Computed values

Within r²SCAN, In2AsP (P4/nmm) (2 + 2 superlattice) is found to have a density of states within about 0.4 eV of the Fermi level of 0.481 states/eV per atom. MnTa₂V (P4/mmm, no. 123) was studied in mBEEF, where its density of states within about 0.4 eV of the Fermi level equals 0.888 states/eV per atom. Within DD-PBE0, CsKAu2Cl8 (C2) (1 + 1 superlattice) is found to have a calculated band gap of 4.72 eV. Within r2SCAN+D3(BJ), a sheet of In₂SSe (bilayer, parallel stacking, S above a hollow site) (remark: doubtful) is found to have an electron affinity of 4.36 eV.